{"formula": "Li₅Sc₄NbRh₄CdSn₅", "sg": "Cm", "xc": "r2SCANh", "calculated band gap with spin-orbit coupling [eV]": 0.91, "density [g/cm³]": 7.03, "energy above competing phases [meV/atom]": 12}
{"formula": "Rb₃Tl₄Br₇", "sg": "Cmmm", "xc": "HSE06", "calculated least direct gap [eV]": 3.53, "calculated band gap with spin-orbit coupling [eV]": 2.84}
{"formula": "HgW₆O₁₈", "sg": "P6", "xc": "r2SCAN", "bulk modulus [GPa]": 135}
{"formula": "FeB-type ZrSi", "xc": "r2SCAN", "bulk modulus [GPa]": 149}
{"formula": "CoAl₅Te₃O₁₈", "sg": "P4₂nm", "xc": "r2SCAN", "shear modulus [GPa]": 145, "Young's modulus [GPa]": 360}
{"formula": "PSe₂", "sg": "P-3m1", "case": "spin-orbit: if heavy", "xc": "r2SCAN with the coupling to phonons", "Sommerfeld coefficient γ in r2SCAN, with any correction for spin-orbit coupling [mJ/(mol K²)]": 4.81}
{"formula": "AlN", "sg": "P63mc", "xc": "GW (G0W0@r2SCAN)", "calculated band gap [eV]": 3.46, "observed": "AlN (phase not stated): band gap = 6.2 eV (extrapolated to 0 K, Varshni fit)"}
{"formula": "CoRu₃Sb₉Te₃", "sg": "R3", "xc": "r2SCAN", "bulk modulus [GPa]": 96}
{"formula": "Ti₃Ru₃AsP₂", "sg": "P3", "case": "spin-orbit: if heavy", "xc": "isotropic Eliashberg theory in r2SCAN", "superconducting temperature by isotropic Eliashberg theory [K]": 24.6}
{"formula": "MoReSi₂", "sg": "P-6m2", "xc": "r2SCAN", "formation energy [eV per atom]": -0.25}
{"formula": "Na₅Sr₂N", "sg": "R-3m", "xc": "r2SCAN", "volume [Å³ per atom]": 35.2}
{"formula": "NiAs-type PtBi", "xc": "r2SCAN, intrinsic part, bands filled at 300 K", "spin Hall conductivity in r2SCAN [ħ/e S/cm]": 424, "spin Hall conductivity in r2SCAN with the spin along its own flow [ħ/e S/cm]": 300}
{"formula": "MgAgAl", "sg": "Cmcm", "xc": "r2SCAN", "formation energy [eV per atom]": -0.15}
{"formula": "ordered RbNaSnSbBr₀.₅Cl₀.₅", "sg": "P-3m1", "xc": "Boltzmann equation in r2SCAN+rVV10", "share of the lattice thermal conductivity that is tunnelling between modes at 300 K by the Boltzmann equation in r2SCAN [%]": 9.13, "ratio of the best direction's lattice thermal conductivity to the worst's at 300 K by the Boltzmann equation in r2SCAN": 1.88, "lattice thermal conductivity in its worst direction at 300 K by the Boltzmann equation in r2SCAN [W/(m K)]": 0.78, "mean width of the phonons, as a share of their frequency, at 300 K by the Boltzmann equation in r2SCAN [%]": 3.64, "mean lattice thermal conductivity at 300 K by the Boltzmann equation in r2SCAN [W/(m K)]": 1.25}
{"formula": "Pb₄Sn₂Ta₂O₁₃", "sg": "Imm2", "xc": "HSE06", "calculated band gap [eV]": 2.47}
{"formula": "gamma-Li₃PS₄", "xc": "r2SCAN+rVV10", "shear modulus [GPa]": 14, "Young's modulus [GPa]": 38, "observed": "Li3PS4 (amorphous): Young's modulus = 23 GPa (75Li2S-25P2S5 glass, approximate, ultrasonic velocities)"}